HSE06 hybrid DFT predicts that interstitial C near the polar-face SiO2/4H-SiC interfaces, model 3 (0.9 Å into the amorphous SiO2 from interface 1, the Si face, (0001), of 4H-SiC against SiO2, bonded to 1 C + 1 H at charge +2, bonded to 1 C + 1 H + 1 Si at charge -2) (remark: one site in one model; one charge is only metastable; the defect moves or rebonds away from this site; this method missed its lab check; includes rebonding) has a vertical level above valence band of 4H-SiC (charge -1 to 0) of 2.15 eV, a relaxation energy after the vertical transition (charge -1 to 0) of 1.31 eV and a mass-weighted displacement ΔQ between the charge states (0/-1) of 5.3 amu^½ Å.
HSE06 hybrid DFT gives interstitial carbon close to the interface of Al2O3 with the (0001) face of 4H-SiC (4.0 Å deep in amorphous Al2O3, counted from interface 2 (C face (000-1) of 4H-SiC), coordinated by 1 Al and 2 O at charge +2, by 5 Al at charge -4) (remark: one site in one model; a metastable level; the glass itself may hold the carrier; includes a wider rearrangement of the stack; not converged with the cell's size; its depth differs with its charge; this method missed its lab check; includes rebonding) a vertical level above valence band of 4H-SiC (charge -1 to 0) of 0.35 eV, a relaxation energy after the vertical transition (charge -1 to 0) of 2.75 eV and a mass-weighted displacement ΔQ between the charge states (0/-1) of 24.8 amu^½ Å.